Simulation summary

compound  symmetry  theory  static permittivity
ordered CaCl₀.₄Br₁.₆  P4/n  DFT-PBEsol  12.6